Q: What does r²SCAN give for AcH(CN2) (space group Cmcm)?
A: The principal component of the electric field gradient at the actinium site is 27.6 ×10²¹ V/m², the actinium electric field gradient (EFG) asymmetry parameter is 0.01, the principal component of the electric field gradient at the carbon site is -4.23 ×10²¹ V/m², the carbon electric field gradient (EFG) asymmetry parameter is 0.01, the principal component of the electric field gradient at the nitrogen site is 1.22 ×10²¹ V/m² and the nitrogen electric field gradient (EFG) asymmetry parameter is 0.63.

Q: What does r²SCAN give for CeAgSi2 (space group Cmcm)?
A: The principal component of the electric field gradient at the silver site is -3.27 ×10²¹ V/m² and the silver electric field gradient (EFG) asymmetry parameter is 0.28.

Q: What does r²SCAN give for Cs3K2TlF6 (space group C2/m)?
A: The principal component of the electric field gradient at the potassium site is 1.45 ×10²¹ V/m², the potassium electric field gradient (EFG) asymmetry parameter is 0.03, the size of the K NMR quadrupolar coupling C_Q is 2.11 MHz, the highest K NQR frequency is 1.06 MHz, the principal component of the electric field gradient at the thallium site is 5.30 ×10²¹ V/m² and the thallium electric field gradient (EFG) asymmetry parameter is 0.18.

Q: What does r2SCAN+rVV10 give for K2LiGdCl6 (space group Fm-3m)?
A: The principal component of the electric field gradient at the potassium site is 0.00 ×10²¹ V/m², the principal component of the electric field gradient at the lithium site is 0.00 ×10²¹ V/m², the principal component of the electric field gradient at the gadolinium site is 0.00 ×10²¹ V/m², the principal component of the electric field gradient at the chlorine site is 2.64 ×10²¹ V/m², the chlorine electric field gradient (EFG) asymmetry parameter is 0.00 and the size of the Cl NMR quadrupolar coupling C_Q is 5.22 MHz.

Q: What does r2SCAN+rVV10 give for CsRb(SeH)2 (space group Pm)?
A: The principal component of the electric field gradient at the cesium site is 3.22 ×10²¹ V/m², the cesium electric field gradient (EFG) asymmetry parameter is 0.02, the size of the Cs NMR quadrupolar coupling C_Q is 0.267 MHz, the highest Cs NQR frequency is 0.057 MHz, the principal component of the electric field gradient at the rubidium site is 1.42 ×10²¹ V/m² and the rubidium electric field gradient (EFG) asymmetry parameter is 0.09.

Q: What does r²SCAN give for Ba3LaIn4 (space group P4/mmm)?
A: The principal component of the electric field gradient at the lanthanum site is 10.1 ×10²¹ V/m², the lanthanum electric field gradient (EFG) asymmetry parameter is 0.00, the size of the La NMR quadrupolar coupling C_Q is 50.3 MHz and the highest La NQR frequency is 10.8 MHz.

Q: What does r2SCAN+rVV10 give for Cs3Ce3ThSe8 (space group R-3m)?
A: The principal component of the electric field gradient at the cesium site is -10.9 ×10²¹ V/m², the cesium electric field gradient (EFG) asymmetry parameter is 0.47, the size of the Cs NMR quadrupolar coupling C_Q is 0.901 MHz, the highest Cs NQR frequency is 0.189 MHz, the principal component of the electric field gradient at the thorium site is 12.5 ×10²¹ V/m² and the thorium electric field gradient (EFG) asymmetry parameter is 0.00.

Task: estimate the r²SCAN result for La4InSnO (space group Cmcm).
Answer: principal component of the electric field gradient at the oxygen site 3.36 ×10²¹ V/m², oxygen electric field gradient (EFG) asymmetry parameter 0.02, size of the O NMR quadrupolar coupling C_Q 2.08 MHz and highest O NQR frequency 0.623 MHz